Compound & Symmetry & Case & Functional & Remark & Result \\
\hline
Ru(0001), with a quarter layer of O in hcp hollows (2×2) & - & C atom (bonded to 2 H, N and C; one of 2 alike) of intact adsorbed HNEt2, coverage 0.99 per nm² & RPBE ΔSCF on r²SCAN+rVV10 geometries & not checked against measurements & core-level C 1s binding-energy shift (relative to C bonded to 2 H, N and C in gaseous HNEt2, after adding the adsorbate-free surface's work function) -0.70 eV \\
F/Ir(100) with 3.4 F atoms nm⁻² adsorbed on the originally clean surface & - & surface area of 1.18 nm² per cell & rev-vdW-DF2//r²SCAN+rVV10 & r2SCAN+rVV10 missed its lab check on level shifts & work function 6.09 eV; work function change relative to the unmodified surface 0.29 eV \\
Si dangling bond backed by N_2O, with added Cl, in the interface region of Si$_2$N$_2$O on a Si(001) substrate & - & 3.5 Å from interface 1 on the amorphous Si$_2$N$_2$O side & DFT (r2SCAN) & one site in one model; the site was built around H, so may be tight; a lower structure may be missing; not checked against measurements & passivation reaction energy ΔE$_r$ (products minus reactants, Cl$_2$ molecules as the atom reservoir, E$_F$ at mid-gap of Si) -2.38 eV; energy of passivation by HCl with elimination of 1/2 H$_2$ (E$_F$ midway between the Si VBM and CBM, negative if exothermic) -1.41 eV \\
Si & - & Pt–Li defect pair ($\mathrm{Pt_{Si}}$–$\mathrm{Li_{i}}$), most stable configuration of each charge state & hybrid DFT (HSE06) & the spin is unsure & P$_{min}$ (q = +1, E$_F$ at VBM), lowest principal value of the elastic dipole tensor P$_{ij}$ (P > 0 for expansion) -3.3 eV; intermediate principal value of the force dipole tensor (elastic dipole, positive for dilation of the crystal) in the +1 charge state, E$_F$ at the valence band top -2.4 eV; P$_1$ in the +1 charge state for E$_F$ = E$_v$ (elastic dipole principal values ordered P$_1$ ≥ P$_2$ ≥ P$_3$, positive for dilatation of the crystal) 12.3 eV \\
a 6-atom Nb cluster on bare β-Mo2N(001) & - & lowest form found, unreacted with the surface & RPBE & the same calculation in r2SCAN+rVV10 missed its lab check; rests on an intact structure that is metastable against reacting with the surface & E$_b$ = [n E$_{adatom}$/slab − E$_{cluster}$/slab − (n − 1) E$_{slab}$]/n 0.89 eV; dissociation energy for loss of one atom as an isolated adatom 1.13 eV; E$_{form}$ per atom (vs. bulk metal) 0.89 eV; E$_b$ = (E$_{slab}$ + n E$_{atom}$ − E$_{cluster}$/slab)/n 5.50 eV; reaction energy for dissociation into adsorbed fragments of 4 and 2 atoms 1.31 eV; reaction energy for dissociation into adsorbed fragments of 3 and 3 atoms 2.05 eV \\
cubic Y$_2$O$_3$ & No. 206 & O–O defect pair ($\mathrm{O_{i}}$–$\mathrm{O_{i}}$), charge -2, C1 symmetry, local vibrational mode: the 4th highest of 4, mostly of atoms other than the defect's O and O & DFT (r2SCAN) & its lab check passed, but had no case like this; may lie within the host's longitudinal optical band & ¹⁶O → ¹⁸O isotope shift of the harmonic frequency (both defect O atoms substituted) -2.1 cm^-1 \\
Cl atom transfer from adsorbed Al(C$_2$H$_5$)$_3$Cl to the Al-terminated Ni$_2$Al$_3$(10-11) surface, leaving Al(C$_2$H$_5$)$_3$* & - & - & RPBE//rev-vdW-DF2 & no saddle, and the path may rise further; a reactant or product has no intact minimum & E$_a$ along the proposed path (from the adsorbed reactant) 0.34 eV \\
one Se atom on free-standing monolayer h-BN with a Stone–Wales defect & - & after relaxation the defect differs on its two sides, one called upper & r²SCAN+rVV10 & bonds of the sheet break open; new bonds form within the sheet; a lower site may be missing; the atom heals the defect; the atom probably desorbs more easily than it passes & zero-point correction to the barrier to pass through the sheet from where it lands (from above) 0.02 eV \\
β-phase Ga$_2$O$_3$(010) surface after hydroxylation, with areal densities of 5.8 nm⁻² for terminal OH and 5.8 nm⁻² for bridging OH & - & reaction O-H* + O-Ga(OH)2* → (O)2Ga(OH)* + H2O (condensation; following O-H* + GaMe3 → O-GaMe2* + CH4 and then O-GaMe2* + H2O → O-GaMe(OH)* + CH4 and then O-GaMe(OH)* + H2O → O-Ga(OH)2* + CH4; the grafted Ga is bonded to one O and one OH of the surface), A = 1.37 nm² per surface cell & r²SCAN+rVV10 & - & zero-point energy difference between transition state and initial state -0.09 eV \\
a-InGaO (In:Ga = 1:1) & - & O atom (bonded to 2 In and 1 Ga at 1.84 to 2.20 Å), undefected host, quenched structure no. 6 & r²SCAN with semicore states & such values missed their lab check; a learned potential made the glass & oxygen-17 quadrupolar coupling C_Q 6.00 MHz \\
gaseous thionyl chloride (SOCl2) & - & Cl atom (bonded to S; one of 2 alike), isolated molecular species & CCSD(T) with a fixed core hole on r²SCAN+rVV10 geometries & - & Cl 2p3/2 BE shift (reference: Cl attached to H in HCl vapor) -0.96 eV \\
polar orthorhombic ZrO$_2$ (space group Pca2₁) & - & (101) film, 0% biaxial strain, homogeneous switching via Pbcm with O crossing the cation planes & HSE06 on r²SCAN+rVV10 geometries & not checked against measurements & ferroelectric switching barrier 170.3 meV per formula unit \\
amorphous In-Ga-Zn oxide (In:Ga:Zn = 2:3:1) & - & O atom (bonded to 2 In and 1 Ga at 1.87 to 2.15 Å), defect-free, quenched sample 6 & LAK on r²SCAN geometries & such values missed their lab check; a learned potential made the glass & oxygen-17 quadrupolar coupling C_Q 6.43 MHz \\
α-cristobalite SiO$_2$ (101) with a trimethylsiloxy grafting density of 2.4 nm⁻² and a surface OH density of 2.4 nm⁻² & - & N atom (in a molecule with no bond to the surface; bonded to 2 C and Hf; one of 4 alike) of intact adsorbed Hf(NEt2)4, adsorbed at an areal density of 0.61/nm² & r²SCAN ΔSCF on r²SCAN+rVV10 geometries & its lab check passed, but had no case like this; one of several forms of this termination & N 1s core-level binding energy (CLBE, from the surface's pre-adsorption vacuum level, aligned to one measured peak) 401.81 eV \\
H loss from Si$_2$H$_6$* to give SiH$_3$SiH$_2$* and H* on the Si-terminated (111) facet of CoSi$_2$ already carrying 9.9 Cl adatoms per nm² & - & in-plane cell area 1.12 nm² & rev-vdW-DF2 & the layer has a lower arrangement that the search missed; the surface itself rearranges; the layer rearranges into a higher form than its reference, and a lower one may exist; may include a further rebuilding of the surface; a lower path may have been missed & length of the breaking Si-H bond in the transition state 2.05 Å; TS imaginary mode frequency with a frozen slab (absolute value) 1045 cm^-1; net charge on the adsorbate at the saddle point (Bader partitioning) -0.16 e; change in forward activation energy on including zero-point energy -0.05 eV \\
BN & No. 216 & Be–Si defect pair ($\mathrm{Be_{B}}$–$\mathrm{Si_{B}}$), charge 0, atom: Si with 4 N at 1.65 to 1.69 Å, part of the defect & DFT (r2SCAN) & - & ground-state partial charge on silicon from Bader analysis 3.08 e \\
a-InGaZnO (In:Ga:Zn = 1:2:1) & - & O atom (neighbours Ga at 1.88 Å (which has 4 O), Ga at 1.99 Å (4 O), Zn at 2.11 Å (4 O), Ga at 2.12 Å (4 O); 3.59 Å from the defect) at interstitial H (charge -1; as H on metal; nearest metals Ga at 1.6 Å, In at 2.1 Å, Zn at 2.9 Å, Zn at 3.4 Å and Zn at 3.4 Å) & DFT (r2SCAN) & such values missed their lab check; a learned potential made the glass; usually not the lowest form at this charge; includes a lasting rearrangement of the glass & oxygen-17 quadrupolar coupling C_Q 2.61 MHz; asymmetry parameter of the nuclear quadrupole interaction 0.60 \\
WOCl$_4$* → WCl$_4$* + O* on Si-terminated tetragonal WSi$_2$(112) with 14.5 preadsorbed Si atoms/nm² & - & in-plane cell area 1.24 nm² & r²SCAN+rVV10//rev-vdW-DF2 & the same calculation in rev-vdW-DF2 missed its lab check on clean surfaces' barriers; the barrier may be too high, as the path starts above the reactants' lowest state; the saddle has no imaginary mode on a rigid slab; the search may have missed a lower arrangement of the layer; further bonds break past the saddle & E$_a$,app (from the gas-phase reactant) -1.65 eV \\
a-InGaZnO (In:Ga:Zn = 3:2:1) & - & O atom (bonded to 3 In and 1 Zn at 2.03 to 2.27 Å), undefected host, quenched structure no. 8 & r²SCAN with semicore states & such values missed their lab check; a learned potential made the glass & oxygen-17 quadrupolar coupling C_Q 2.53 MHz \\
CaF2(111) & - & reaction CaI* + F* → Ca vacancy + CaFI(g) at a top Ca atom (originally bonded to 7 F), 1.52 nm² cell & RPBE//r²SCAN+rVV10 & not checked against measurements & energy required for desorption of the etch product 4.33 eV \\
AlSb & F-43m & interstitial Pd, in the growth that favours it most, with chemical potentials relative to the elements of -1.36 eV for Pd & r²SCAN+rVV10 with HSE06 band edges & a lower state may be missing; the defect may not keep this charge in a larger cell; not checked against measurements & E$_{form}$ at the VBM (q = +3) 2.48 eV; E$_{form}$ at the VBM (q = +2) 1.92 eV; E$_{form}$ at the VBM (q = +1) 1.69 eV \\
Zr(CH3CH(CH2)CH3)CpCl2 adsorbed on Al-terminated D023-ZrAl3(110) & - & - & RPBE//rev-vdW-DF2 & the same calculation in rev-vdW-DF2 missed its lab check & formation energy referenced to solid Zr and gas-phase CH$_4$, HCl and H$_2$ 6.25 eV \\
Zn(C$_2$H$_5$)$_2$ + NH$_2$ → Zn(C$_2$H$_4$)(C$_2$H$_5$) + NH$_3$ (abstraction, gas phase) & - & - & r²SCAN-D4//ωB97X-D3(BJ) & - & ΔH$_{rxn}$ at 298 K -62.4 kJ mol⁻¹ \\
aqueous cleavage of the Si-N bond of Si(SiH3)2(NH2)-NHSiH3 (a cluster model of silicon-rich nitride) by water (helped by H3PO4) & - & with 3 extra explicit water molecules and 1 M etchant, via an associative route & ωB97M-V/C-PCM//B3LYP-D4 & this method missed its lab check; no saddle was found, so a constrained structure stands in for it & G(TS1) − G(separated reactants) for Si–O formation at 25 °C 30.8 kJ mol⁻¹; Gibbs energy ΔG of transition state 6 (silicon–nitrogen bond cleavage) at 25 °C referenced to the reactants at infinite separation 3.3 kJ mol⁻¹ \\
zinc-blende GaP & F-43m & interstitial Li, in the growth that favours it most, with chemical potentials relative to the elements of -0.82 eV for Li & r²SCAN with HSE06 band edges + a hydrogenic model with r²SCAN's band mass & a lower state may be missing; not checked against measurements & E$_{form}$ at the VBM (q = 0) 1.83 eV \\
aqueous oxidation of the Si-P bond of SiH2(OH)-PH2 (a cluster model of phosphorus-doped silicon) by H2O2 & - & 3 further explicit waters, etchant at 1 mol/L, a second alternative to the lowest path found, multistep oxidation & LC-ωPBE-D3(BJ)/SMD//B3LYP-D4 & this method missed its lab check & maximum Gibbs energy rise from the reactants or any minimum to a later transition state at 25 °C 145.9 kJ mol⁻¹ \\
bilayer of H-MoSTe (S-Mo-Te from the bottom) on H-MoSTe (Te-Mo-S from the bottom) in AbA CbC stacking & - & stacking sequence read from the bottom up, capital letters denote anions & rev-vdW-DF2 & not checked against measurements & VBM relative to the vacuum level above -3.785 eV; conduction band minimum relative to the top vacuum level -3.616 eV \\
reaction RuF* → Ru* + F* on Ru/Si-terminated CsCl-type RuSi(110) precovered with 4.1 F per nm² & - & in-plane cell area 0.97 nm² & rev-vdW-DF2 & the surface itself rearranges & length of the breaking Ru-F bond in the transition state 2.01 Å; TS imaginary mode frequency with a frozen slab (absolute value) 121 cm^-1; net charge on the adsorbate at the saddle point (Bader partitioning) -0.82 e; change in forward activation energy on including zero-point energy -0.01 eV \\
sinoite (Si$_2$N$_2$O) & - & Ni on the Si site, charge -2, spin 1, about C1 symmetry, nucleus: Si with 1 O at 1.65 Å and 3 N at 1.65 to 1.75 Å, 3.04 Å from the atom with the most spin & DD-PBE0 on HSE06 geometries & - & Voronoi spin population of the atom 0.005 electrons \\
GaN & - & B–vacancy defect pair ($\mathrm{B_{Ga}}$–$\mathrm{v_{Ga}}$), charge 0, C1 symmetry, local vibrational mode: the highest of 6 & DFT (r2SCAN) & the ground state's spin is unsure & kinetic energy distribution (KED) fraction for the B atom in the defect 0.51; squared amplitude of the normalised mass-weighted eigenvector on one N atom at a distance of 1.59 Å from the defect B 0.19; squared amplitude of the normalised mass-weighted eigenvector on one N atom at a distance of 1.67 Å from the defect B 0.07; fraction of the mode's kinetic energy on an N atom 1.65 Å from the defect's B (larger fraction of 2 such atoms) 0.07; KE(N)/KE(mode) for N at 1.65 Å from defect B (lower ratio of 2 such atoms) 0.05; tilt of the defect B atom's oscillation direction away from the c-axis 67 ° \\
monoclinic HfO$_2$ & - & Sc–vacancy defect pair ($\mathrm{Sc_{Hf}}$–$\mathrm{v_{O}}$), charge +2, spin 1/2, on the O site with 3 Hf at a mean 2.08 Å, about C1 symmetry, nucleus: Hf with 6 O at 2.02 to 2.22 Å, 3.61 Å from the atom with the most spin & r²SCAN on HSE06 geometries & the isotropic part lacks core polarization & ¹⁷⁷Hf isotropic hyperfine parameter a$_{iso}$ -4.75 MHz; axial part (A∥ − A$_{iso}$)/2 of the ¹⁷⁷Hf hyperfine tensor 0.23 MHz \\
wurtzite BeO & P63mc & Fe on Be's site, with the pure elements as reservoirs & r²SCAN with HSE06 band edges & not checked against measurements & defect formation energy with E$_F$ halfway between the VBM and CBM 5.20 eV; thermodynamically stable charge state at E$_F$ = E$_{VBM}$ + E$_g$/2 0.00 e \\